Computed values

decomposition of surface-bound PF<sub>2</sub> to PF* and F* on Ru/Si-terminated CsCl-type RuSi (110) | harmonic transition-state theory on RPBE//rev-vdW-DF2 | base-10 logarithm of the forward reaction rate constant in s⁻¹ at 200 °C: 3.8 | base-10 logarithm of the forward reaction rate constant in s⁻¹ at 300 °C: 5.4 | base-10 logarithm of the forward reaction rate constant in s⁻¹ at 400 °C: 6.5 | log10(k<sub>rev</sub>/s⁻¹) at 300 °C, per site at unit coverages: 6.8
B/P co-doped amorphous silica (3 B and 2 P per 14 Si, Si<sub>28</sub>B<sub>6</sub>P<sub>4</sub>O<sub>75</sub> supercell), one CO molecule, static structure, most stable location in one simulation box, center-to-nearest-atom distance in undisturbed glass: 2.86 Å, shortest contact: C···O 2.87 Å | r2SCAN+rVV10 (remark: the glass is a bond-switching model) | highest harmonic frequency from the guest-only partial Hessian: 2170 cm⁻¹ | 2nd highest harmonic frequency of the guest (host atoms fixed): 210 cm⁻¹ | 3rd highest harmonic frequency of the guest (host atoms fixed): 140 cm⁻¹ | rigid-host harmonic frequency ω of guest mode 4 (in descending order of frequency): 100 cm⁻¹ | rigid-host harmonic frequency ω of guest mode 5 (in descending order of frequency): 80 cm⁻¹ | rigid-host harmonic frequency ω of guest mode 6 (in descending order of frequency): 60 cm⁻¹
solid In2(C6H12NO)2(Me)4 (C6H12NO has SMILES CC([O-])=NC(C)(C)C), molecular crystal, space group P-1, hypothetical packing copied from the Al analogue | PBE0-D4//rev-vdW-DF2 (remark: the same calculation in rev-vdW-DF2 missed its lab check on differences between like compounds; melting and decomposition are ignored; this method overstates metal-organics' vapor pressures, on average over tenfold) | decimal logarithm of the saturated vapour pressure in Pa at 25 °C: 0.8 | decimal logarithm of the saturated vapour pressure in Pa at 75 °C: 3.3 | decimal logarithm of the saturated vapour pressure in Pa at 125 °C: 5.1 | T<sub>sub</sub>(P<sub>vap</sub> = 1 Torr): 323 K
wurtzite AlN, N-site As, charge +1, spin 1/2, about C3v symmetry, nucleus: Al with 3 N at 1.85 to 1.86 Å and 1 As at 2.47 Å, 2.47 Å from the atom with the most spin | PBEsol on HSE06 geometries (remark: the isotropic part lacks core polarization) | isotropic ²⁷Al HFCC: -11.7 MHz | axial hyperfine coupling constant b of ²⁷Al with A∥ = a + 2b: 7.45 MHz
aqueous [WO2(HPO4)(OH)(H2O)2]⁻, distorted octahedral, singlet, ligand bound by 1 phosphoryl O, protonated at phosphoryl O; ligand, in any protonation state: phosphate | B3LYP-D4/C-PCM with no outer waters | bond length from W to the ligand's phosphoryl O: 1.971 Å | W–O bond length for the oxo ligand: 1.737 Å | W–OH bond length: 1.929 Å | shortest tungsten–water bond length: 2.303 Å | longest W–OH2 bond length: 2.361 Å
non-crystalline In–Ga–Zn oxide with [In]:[Ga]:[Zn] = 2:1:2, O atom (bonded to 2 In and 1 Zn at 1.95 to 2.20 Å), melt-quench model no. 3, without defects | DFT-r2SCAN (remark: such values missed their lab check; a learned potential made the glass) | ¹⁷O quadrupole coupling constant (C_Q): 4.90 MHz | asymmetry parameter of the nuclear quadrupole interaction: 0.47
dipolar dissociation (DD) channel e⁻ + WCl<sub>2</sub>Br<sub>2</sub> → Br⁻ + [WCl<sub>2</sub>Br]⁺ + e⁻ (gas phase) | PBE0-D3(BJ)//ωB97X-D3(BJ) (remark: not checked against measurements; a ground state's spin is unsure) | minimum energy thermochemically required for the reaction at 0 K: 8.13 eV
IrAl(110) (CsCl structure type) with a single H atom adsorbed per surface supercell, surface unit cell of area 101 Å² | DFT-r2SCAN | mean Ir-H bond length between added atoms and substrate: 1.61 Å
single V atom on freestanding pristine monolayer 1H-MoTe<sub>2</sub> | HSE06+rVV10 on r2SCAN+rVV10 geometries (remark: the same calculation in r2SCAN+rVV10 missed its lab check) | binding strength at the deepest site, measured from the isolated atom (positive if bound): 3.89 eV | energy at the top of the pass-through barrier, relative to the atom far from the sheet: -0.64 eV
aqueous oxidation of the Si-Si bond of SiF-Si at a corner of a ten-atom cage cut from silicon and capped with H, as on a (111) face (a cluster model of silicon) by peracetic acid, 3 additional explicit water molecules, 1 M etchant, stepwise oxidation | ωB97M-V/SMD//B3LYP-D4 (remark: this method missed its lab check; the change with temperature is unreliable) | largest free energy barrier at 80 °C measured from the reactants or any preceding minimum: 96.1 kJ/mol | common logarithm of the transition-state theory (TST) rate per bond per second in 1 molar etchant at 80 °C: -1.4
the gas-phase dissociative ionization e⁻ + SiMeBr2 → SiMeBr⁺ + Br + 2 e⁻ | r2SCAN-D4//ωB97X-D3(BJ) (remark: not checked against measurements) | minimum energy thermochemically required for the reaction at 0 K: 11.19 eV
amorphous indium gallium oxide with an atomic In:Ga ratio of 3:1, In atom (bonded to 5 O; 2.80 Å from the defect) at interstitial H (charge -1; as a hydroxyl; nearest metals In at 2.6 Å, Ga at 2.6 Å, In at 2.8 Å, In at 2.8 Å and In at 3.1 Å) | DFT-r2SCAN (remark: not checked against measurements; a learned potential made the glass; it may ionize in a larger cell; metals trap two of the electrons, and in HSE06 such forms are almost never as stable as charge +1; includes a lasting rearrangement of the glass; without the cell's charged background, about 0.2 eV higher per unit of positive charge; with the core hole its sign may differ) | In 1s XPS binding energy shift (initial-state approximation) referenced to the mean of all In sites in the defect-free film: -0.02 eV | change in the atom's initial-state In 1s binding energy on introducing the defect: 0.17 eV
cubic In<sub>2</sub>O<sub>3</sub>, In-site Si paired with In-site Si, charge +2, on the In site with 6 O at 2.13 to 2.23 Å, atom: Si with 4 O at 1.66 to 1.69 Å, part of the defect | DFT-r2SCAN | Si Bader charge q (ground state): 3.16 e
bare C54-TiSi2(001), C atom (bonded to 3 H and C, and to Ti of the surface; one of 2 alike) of intact adsorbed GaEt3, coverage 0.64 per nm² | RPBE ΔSCF on r2SCAN+rVV10 geometries (remark: its lab check passed, but had no case like this; the thin slab distorts; the surface is metastable, as it has a lower form; at best metastable, as a reacted form is lower) | C 1s BE (vs. E<sub>F</sub>, one-point calibration to experiment): 284.96 eV
hydroxylated α-Al2O3(0001), with 15.3 bridging OH per nm², Zr atom (in C6H18N3Zr; bonded to 3 N, and to 3 O of the surface) of the adsorbed product of the step O-H* + Zr(NMe2)4 → O-Zr(NMe2)3* + HNMe2, coverage 0.73 per nm² | r2SCAN on r2SCAN+rVV10 geometries (remark: the product may have lower forms) | ground-state QTAIM charge of Zr: 2.50 e | Q<sub>Bader</sub> of Zr (final state, incl. core-hole charge): 2.45 e | Bader electron gain ΔN of the adsorbate in response to core ionization (overestimates the transferred charge): 0.29
zinc-blende GaSb (F-43m), interstitial H next to interstitial H, in its lowest form at each charge | DFT-r2SCAN (remark: not checked against measurements) | lowest principal value of the force dipole tensor at defect charge q = 0 (positive when it dilates the crystal): 2.3 eV | intermediate eigenvalue of the elastic dipole tensor in charge state 0 (positive for lattice expansion): 2.4 eV | maximum eigenvalue of the elastic dipole tensor P<sub>ij</sub> for q = 0 (positive = expansive): 2.4 eV